Simulation summary

[DFT (LDA)] CdO4Zn3 (space group P3m1), (11-20) face, 6.7 Å thick (remark: doubtful: it includes the strain energy of another functional's geometry): surface formation energy = 0.96 J/m2
[DFT-PBEsol] AlN5Sc4 (space group C2/m), point defect v(Sc)[0] (site 1 of 2), 30-atom cell, μi = μi(pure element) (remark: doubtful): defect formation enthalpy ΔHf = 9.40 eV
[MS2] hexagonal BiNa3 (space group P63/mmc), (0001) face, 19.3 Å thick (remark: doubtful: it includes the strain energy of another functional's geometry): surface formation energy = 0.27 J/m2
[DFT-PBEsol] HfO2 (space group Pca21), (100) face, 5.2 Å thick: E_vac − E_CBM = 3.28 eV; vs measured: HfO2 (phase not stated): electron affinity 2.5 eV
[DFT-PBE] rock-salt AlAs (space group Fm-3m), (001) surface, 13.3 Å film: surface formation energy = 0.39 J/m2
[DFT (LDA)] GeO4Si (space group I41md), point defect Bi(Ge), 1-in-6 replacement: unit-cell edge length a = 6.138 angstrom, lattice parameter c = 5.668 angstrom, mean dopant–neighbour distance over the 6 closest atoms = 2.095 angstrom, relative variation of the volume per atom = 5.304 %
[DFT-r2SCAN] Heusler TiCo2Sn (space group Fm-3m), (110) surface, 6.4 Å film (remark: doubtful): magnetic moment = 0.28 μB/atom
[r2SCAN+D3(BJ)-ATM] IrSi4Ti3 (space group Pm): density of states N(E) averaged over approximately EF ± 0.4 eV = 0.508 states/eV per atom
[PET-OMAD-S (machine-learned potential)] Cs3KPd2Cl8 (space group Fmmm): shear sound speed (polycrystalline) = 1.476 km/s, θD from elastic constants = 150.4 K
[DFT-PBE] InN4Sc3 (space group Pmm2), point defect Mn(Sc) (site 3 of 3), biaxial ε∥ = +2% in (001) ∥ {10-10}_hex of the parent lattice, 1 of every 12: total spin magnetic moment of the cell = 4 μB, highest spin moment of any atom = 3.146 μB
[DFT-PBE] AlAs3In2 (space group I-4m2): unit-cell edge length a = 4.263 angstrom, lattice parameter c = 18.09 angstrom
[DFT-r2SCAN] BeCd4Se2Te3 (space group Cm), (010) surface, 6.5 Å film: surface formation energy = 0.32 J/m2
[DFT-PBEsol] Li2PNO2 (space group Cmc21), neutral N vacancy, 48-atom cell: total spin magnetic moment of the cell = 1 μB, highest spin moment of any atom = 0.077 μB
[DFT-PBEsol] TiSi3C4 (space group P-4m2), Sc substituting for Ti, 1 in 4: substitutional energy = 1.17 eV
[DFT-r2SCAN] LiAlGe (space group F-43m), P substituting for Ge, 1 in 16: density of states N(E) averaged over approximately EF ± 0.4 eV = 0.091 states/eV per atom
[DFT (LDA)] WZ InP, (10-10) face, 3.6 Å thick: ionization energy = 5.40 eV; vs measured: InP (phase not stated): ionisation energy 5.69 eV (photothreshold)